Computed values

Crystal	Case	Method	Remark	O 1s XPS peak position on a binding-energy scale zeroed at the adsorbate-free surface's vacuum level and calibrated with one measured line [eV]	Binding energy offset of the oxygen 1s photoemission peak from the substrate's own peak [eV]	O 1s XPS shift due to initial-state effects, measured from the substrate's own peak [eV]	Core-hole screening contribution to the O 1s BE shift relative to the substrate signal [eV]
α-cristobalite SiO₂(101) surface with 4.9 single silanol groups per nm²	surface O atom (bonded to Si, and to Mo of the adsorbate; 0.1 Å above the adsorbate-free surface's top heavy atom) beside the adsorbed product of the step O-H* + MoOCl4 → O-MoOCl3* + HCl, coverage 0.61 per nm²	r2SCAN ΔSCF on r2SCAN+rVV10 geometries	its lab check passed, but had no case like this; the product may have lower forms	538.09	0.12	1.37	-1.25
hydroxylated (-111) face of monoclinic-phase HfO₂ bearing 2.3 terminal and 2.3 bridging OH groups per square nanometer	O atom (bonded to C and Hf; accepting an H bond from O) of intact adsorbed Hf(OMe)4, coverage 0.76 per nm²	r2SCAN ΔSCF on r2SCAN+rVV10 geometries	its lab check passed, but had no case like this; a bond of the surface opens	536.01	0.81	-0.08	0.89
bare alpha-Al₂O₃ (0001)	surface O atom (bonded to 5 Al; 2.2 Å below the adsorbate-free surface's top heavy atom; one of 2 alike) beside intact adsorbed AlEt3, coverage 0.73 per nm²	r2SCAN ΔSCF on r2SCAN+rVV10 geometries	its lab check passed, but had no case like this; at best metastable, as a reacted form is lower	535.74	0.40	0.46	-0.06